Calculated properties

With ωB97M-V//r2SCAN+rVV10, we obtain for H$_{2}$S on the (101) surface of α-cristobalite SiO$_{2}$ carrying 4.9 Si–H groups per nm² (not dissociated, surface concentration 0.61E14 cm-2) (remark: not checked against measurements) an E$_{slab}$+ads − E$_{slab}$ − E$_{ads}$,free of -0.23 eV. Calculations on the gas-phase reaction ScF2 → ScF + F with a collision-limit estimate on PBE0-D3(BJ) (remark: not checked against measurements; a ground state's spin is unsure) yield a log10 of an upper bound on the high-pressure rate constant in s⁻¹ at 200 °C of -53.5, a log10 of an upper bound on the high-pressure rate constant in s⁻¹ at 300 °C of -41.5 and a log10 of an upper bound on the high-pressure rate constant in s⁻¹ at 400 °C of -33.0. Calculations on PF$_{3}$/CoSi(100), Co/Si-terminated surface (1.17 nm² surface supercell) with rev-vdW-DF2 (remark: not checked against measurements) yield an average adsorption energy per adsorbate at a coverage of 0.9 nm⁻² (negative if bound) of -1.85 eV, an average adsorption energy per adsorbate at a coverage of 1.7 nm⁻² (negative if bound) of -1.85 eV, an average adsorption energy per adsorbate at a coverage of 2.6 nm⁻² (negative if bound) of -1.87 eV, an average adsorption energy per adsorbate at a coverage of 3.4 nm⁻² (negative if bound) of -1.86 eV, an average adsorption energy per adsorbate at a coverage of 4.3 nm⁻² (negative if bound) of -1.85 eV and an average adsorption energy per adsorbate at a coverage of 5.1 nm⁻² (negative if bound) of -1.84 eV. With rev-vdW-DF2, we obtain for P in place of one W atom 4.4 Å below the W(110) surface a height of the phosphorus atom over the uppermost atoms of the pristine surface of -4.63 Å, a displacement Δr of P from its nominal lattice site of 0.21 Å, a distance between P and the closest W atom of 2.58 Å, a net Bader charge of P of -0.77 e and a maximum host-atom displacement of 0.06 Å. With r2SCAN ΔSCF, we obtain for an In atom (with a share of the trapped electrons; neighbours O at 2.14, 2.18, 2.19 and 2.19 Å; nearest metal Ga at 2.64 Å; 2.55 Å from the defect) at an O vacancy holding one H (charge -1; as H on metal; the missing O was bonded to 1 In, 1 Ga and 2 Zn; nearest metals Zn at 1.7 Å, Ga at 2.0 Å, Zn at 2.3 Å, In at 2.5 Å and Zn at 3.2 Å) in amorphous InGaZnO4 of low density (4.75 g/cm³) (remark: not checked against measurements; a learned potential made the glass; it may ionize in a larger cell; metals trap two of the electrons, and in HSE06 such forms are almost never as stable as charge +1; without the cell's charged background, about 0.2 eV higher per unit of positive charge) an In 3d core-level binding energy shift relative to the In average in the defect-free film of -1.00 eV. With ωB97M(2) with measured sublimation enthalpies, we obtain for the reaction RuO4(g) + 8 HCOOH(g) → Ru(s) + 8 CO2(g) + 4 H2(g) + 4 H2O(g) (remark: the same calculation in ωB97M-V missed its lab check) a ΔH_298K for the reaction of -8.49 eV. Calculations on the cobalt–yttrium neutral-atom pair in isolation (Φ = V/V$_{C}$, with V$_{C}$ the bare-nucleus Coulomb repulsion, lowest electronic state found) with scalar-relativistic r2SCAN (remark: not checked against measurements) yield a Coulomb screening function at an internuclear distance of 0.25 Å of 0.176, a Coulomb screening function at an internuclear distance of 0.3 Å of 0.139, a Coulomb screening function at an internuclear distance of 0.35 Å of 0.107, a Coulomb screening function at an internuclear distance of 0.4 Å of 0.0854, a Coulomb screening function at an internuclear distance of 0.45 Å of 0.0689 and a Coulomb screening function at an internuclear distance of 0.5 Å of 0.0558. With non-spin-polarized r2SCAN+rVV10//rev-vdW-DF2 in VASP, we obtain for the reaction CH3CH2CH3* → CH3CH2CH2* + H* on NbSi2(10-12) (remark: the same calculation in rev-vdW-DF2 missed its lab check; these minima needn't be the lowest) a forward E$_{b}$ with the local minimum just ahead of the TS on the path as initial state of 1.221 eV and a reverse activation barrier from the local minimum immediately after the transition state of 1.026 eV. Calculations on a surface Cu atom (bonded to 9 Cu, and to Cl and Mo of the adsorbate; 0.1 Å above the adsorbate-free surface's top heavy atom) beside intact adsorbed MoO2Cl2 on bare (111)-oriented copper surface (adsorbed at a surface density of 1.14 × 10¹⁴ per cm²) with r2SCAN ΔSCF on r2SCAN+rVV10 geometries (remark: its lab check passed, but had no case like this; partly dissociated, with a bond stretched by over 18%; at best metastable, as a reacted form is lower) yield a binding energy of the Cu 2p3/2 photoemission line (zero at the Fermi level, calibrated using one measured line) of 932.60 eV, a Cu 2p3/2 binding energy shift relative to the substrate peak of -0.21 eV, an initial-state term of ΔE$_{B}$(Cu 2p3/2) relative to the substrate line of -0.30 eV and a final-state relaxation term in BE(Cu 2p3/2) − BE(substrate Cu 2p3/2) of 0.09 eV. Calculations on gaseous Ni(NH3) (name: amminenickel) with ωB97X-D3(BJ) (remark: a ground state's spin is unsure) yield a R_Ni–N of 2.030 Å. With transition-state theory on HSE06-D3(BJ)//r2SCAN+rVV10, we obtain for the reaction H2S(g) → SH* + H* (dissociative adsorption) at the two atoms of one dimer (bare Si and bare Si) on unpassivated, adsorbate-free Si(001) surface, 2×1 (surface cell area 2.36 nm²) (remark: r2SCAN+rVV10 missed its lab check on barriers) a log₁₀ of the first-order rate constant for reaction from the adsorbed state, in s⁻¹, at 400 °C of 11.2, a log₁₀ of the first-order rate constant for reaction from the adsorbed state, in s⁻¹, at 600 °C of 11.5, a log₁₀ of the first-order rate constant for reaction from the adsorbed state, in s⁻¹, at 800 °C of 11.7 and a log₁₀ of the first-order rate constant for reaction from the adsorbed state, in s⁻¹, at 1000 °C of 11.8. With harmonic transition-state theory on optB88-vdW//rev-vdW-DF2, we obtain for NH$_{3}$(a) + Br(a) → NH$_{2}$(a) + HBr(a) on Al$_{3}$Ti(110) (Al-terminated) (remark: the same calculation in rev-vdW-DF2 missed its lab check on barriers; a lower path, on which other bonds change too, may exist; a lower minimum lies just before the saddle) a log10 k$_{fwd}$ (s⁻¹ per site, unit coverages) at 200 °C of -1.8, a log10 k$_{fwd}$ (s⁻¹ per site, unit coverages) at 300 °C of 0.6 and a log10 k$_{fwd}$ (s⁻¹ per site, unit coverages) at 400 °C of 2.3.